{"compound": "KMnO2", "space_group": "Pmc21", "system": "double counting: following, kelvin: 600", "method": "PBEsol+DMFT at 600 K, paramagnetic", "calculated paramagnetic-phase band gap from dynamical mean-field theory [eV]": 2.2, "largest screened local moment along one axis from paramagnetic DMFT [μB]": 3.9, "largest equal-time local moment along one axis in DMFT [μB]": 4.00}
{"compound": "KBC7", "space_group": "R-3m", "method": "r²SCAN", "heat of formation [eV atom⁻¹]": -0.12}
{"compound": "FeReO4", "space_group": "Immm", "method": "r²SCAN", "density [g/cm3]": 7.95, "decomposition energy (negative if stable) [meV atom⁻¹]": 19, "cohesive energy [eV atom⁻¹]": 5.61, "electronic density of states at the Fermi level N(EF) [per eV per atom]": 0.16}
{"compound": "Fe3TaO6", "space_group": "P1", "method": "r2SCAN+U", "density [g/cm3]": 6.76, "decomposition energy (negative if stable) [meV atom⁻¹]": 25}
{"compound": "ordered Ga0.5Al0.5Cl2", "space_group": "Pnna", "method": "r2SCAN+rVV10", "heat of formation [eV atom⁻¹]": -1.52}
{"compound": "Co2PoI5", "space_group": "P1", "method": "r2SCAN+rVV10", "atomic volume [Å^3/atom]": 30.6}
{"compound": "MgOs2Si2", "space_group": "I4/mmm", "method": "r2SCAN+rVV10", "net spin moment [μB/atom]": 0.00}
{"compound": "CaMgSi (calcium magnesium silicide)", "space_group": "Pnma", "method": "r²SCAN", "density [g/cm3]": 2.24, "decomposition energy (negative if stable) [meV atom⁻¹]": -80, "cohesive energy [eV atom⁻¹]": 3.32}
{"compound": "NiTa3S6", "space_group": "P6_3/mcm", "method": "r2SCANh", "atomic volume [Å^3/atom]": 17.4}
{"compound": "Li3Lu2As3", "space_group": "R-3m", "method": "r2SCAN+rVV10", "density [g/cm3]": 6.84, "decomposition energy (negative if stable) [meV atom⁻¹]": 8, "cohesive energy [eV atom⁻¹]": 4.16, "electronic density of states at the Fermi level N(EF) [per eV per atom]": 0.02}
{"compound": "EuCu2Al2", "space_group": "I4/mmm", "method": "r²SCAN", "heat of formation [eV atom⁻¹]": -0.32}
{"compound": "Li2CrN2", "space_group": "P42/nmc", "method": "r²SCAN", "heat of formation [eV atom⁻¹]": -0.61}